In₃AlNAs₃ [P3m1, trigonal], +1.2% biaxial strain in the (0001) plane; hybrid DFT (HSE06); theoretical electronic band gap 0.0 eV
C₁₂H₁₀Cl₂HgN₂O₄ [P-1, triclinic], -3% biaxial strain in the (001) plane; r²SCAN+D3(BJ); theoretical electronic band gap 2.5 eV